Simulation summary

r2SCAN+rVV10 predicts that the etch step (*Si)(*SiH)2Si• + C2F6(g) → (*Si)(*SiH)2SiF + CF3(CF2)(g) (the dangling bond taking F from C2F6) on Si(110), with one H on each top Si atom (1.25 nm² cell) has a Si-F distance at the transition state (a bond that the reaction forms) of 2.08 Å, a F-C distance at the transition state (a bond that the reaction breaks) of 1.69 Å and a lower bound on the transition state's imaginary frequency of 688 cm-1.
r2SCAN+rVV10 gives the etch step (*N)2SiF2 + HF(g) + H2O(g) → (*N)SiF3 + *NH + H2O(g) (HF breaking the Si-N back bond, with H2O as the proton's relay; once the site has reacted with 1 HF; the site also has a dative bond to *NH2) on β-Si₃N₄(0001) surface with 6.0 F atoms and 6.0 NH groups per nm² (cell area 1.50 nm²) a Si-F distance at the transition state (a bond that the reaction forms) of 2.23 Å, a O-H distance at the transition state (a bond that the reaction forms) of 1.27 Å, a N-H distance at the transition state (a bond that the reaction forms) of 1.42 Å, a F-H distance at the transition state (a bond that the reaction breaks) of 1.07 Å, a O-H distance at the transition state (a bond that the reaction breaks) of 1.05 Å and a Si-N distance at the transition state (a bond that the reaction breaks) of 2.09 Å.